- silicon monovacancy near the interface of Si<sub>2</sub>N<sub>2</sub>O with the (001) face of silicon, Δz = 0.9 Å into Si from interface 1, bonded to 2 N, 2 Si: HSE06 (remark: one site in one model; a nearby site is lower; a lower state of another sort isn't counted; includes a wider rearrangement of the stack; the carrier is trapped on other atoms nearby; its rebonding leaves an atom further out short of a bond; this method missed its lab check; includes rebonding) charge transition level above the Si VBM for +1 → +2, at the fixed geometry of the initial charge state -0.23 eV, reorganization energy in the final charge state, q = +1 → +2 0.39 eV, offset ΔQ of the potential energy minima in the configuration coordinate diagram, +2/+1 5.8 amu^½ Å
- Si vacancy near the interface of HfO<sub>2</sub>/SiO<sub>2</sub> on Si (110), 2.7 Å into the Si from interface 4, the lower (110) face of Si against SiO2, at a site bonded to 4 Si: HSE06 (remark: one site in one model; one charge is only metastable; a nearby site is lower; a lower state of another sort isn't counted; not converged with the cell's size; this method missed its lab check) charge transition level above the Si VBM for +2 → +1, at the fixed geometry of the initial charge state 0.19 eV, reorganization energy in the final charge state, q = +2 → +1 0.20 eV, offset ΔQ of the potential energy minima in the configuration coordinate diagram, +2/+1 2.0 amu^½ Å
- silicon monovacancy near the interface of Si<sub>4</sub>O<sub>5</sub>N<sub>2</sub> with the (001) face of silicon, Si side of interface 1, 2.1 Å in, site bound to 4 Si: HSE06 (remark: one site in one model; a nearby site is lower; a lower state of another sort isn't counted; a broken-symmetry spin state; this method missed its lab check) charge transition level above the Si VBM for 0 → -1, at the fixed geometry of the initial charge state 1.11 eV, reorganization energy in the final charge state, q = 0 → -1 0.31 eV, charge transition level above the Si VBM for -1 → 0, at the fixed geometry of the initial charge state 0.52 eV, reorganization energy in the final charge state, q = -1 → 0 0.28 eV, offset ΔQ of the potential energy minima in the configuration coordinate diagram, 0/-1 2.4 amu^½ Å
- N on O's site near the interface of SiO2 on Si(001), Si side of interface 2, 0.3 Å in, site bound to 2 Si: HSE06 (remark: one site in one model; includes a wider rearrangement of the stack; its depth differs with its charge; this method missed its lab check; includes rebonding) charge transition level above the Si VBM for +1 → 0, at the fixed geometry of the initial charge state 0.94 eV, reorganization energy in the final charge state, q = +1 → 0 0.84 eV, offset ΔQ of the potential energy minima in the configuration coordinate diagram, +1/0 12.7 amu^½ Å
- a Si vacancy near the interface of Al2O3 on Si(001), 4.6 Å into the Si from interface 1, the upper (001) face of Si against Al2O3, at a site bonded to 4 Si: HSE06 (remark: one site in one model; a metastable level; a nearby site is lower; a lower state of another sort isn't counted; includes a wider rearrangement of the stack; not converged with the cell's size; this method missed its lab check; includes rebonding) charge transition level above the Si VBM for 0 → -1, at the fixed geometry of the initial charge state 1.43 eV, reorganization energy in the final charge state, q = 0 → -1 0.35 eV, charge transition level above the Si VBM for -1 → 0, at the fixed geometry of the initial charge state 0.65 eV, reorganization energy in the final charge state, q = -1 → 0 0.43 eV, offset ΔQ of the potential energy minima in the configuration coordinate diagram, 0/-1 6.1 amu^½ Å
- vacant O site near the interface of the ZrO<sub>2</sub>/SiO<sub>2</sub> stack on the (001) face of Si, within amorphous SiO<sub>2</sub>, 2.7 Å from interface 3 (second SiO<sub>2</sub>/ZrO<sub>2</sub> boundary), site bound to 1 Si + 1 Zr: HSE06 (remark: one site in one model; this method missed its lab check) charge transition level above the Si VBM for +1 → 0, at the fixed geometry of the initial charge state 1.58 eV, reorganization energy in the final charge state, q = +1 → 0 1.16 eV, offset ΔQ of the potential energy minima in the configuration coordinate diagram, +1/0 6.7 amu^½ Å
- Hf_Si near the HfO<sub>2</sub>/Si(001) interface, depth 0.4 Å in the amorphous HfO<sub>2</sub> from interface 2, the bottom (001) face of Si against HfO<sub>2</sub>, site with 2 O + 2 Si neighbours: HSE06 (remark: one site in one model; one charge is only metastable; includes a wider rearrangement of the stack; not converged with the cell's size; this method missed its lab check) charge transition level above the Si VBM for +2 → +1, at the fixed geometry of the initial charge state 0.17 eV, reorganization energy in the final charge state, q = +2 → +1 0.21 eV, charge transition level above the Si VBM for +1 → +2, at the fixed geometry of the initial charge state -0.12 eV, reorganization energy in the final charge state, q = +1 → +2 0.09 eV, offset ΔQ of the potential energy minima in the configuration coordinate diagram, +2/+1 2.7 amu^½ Å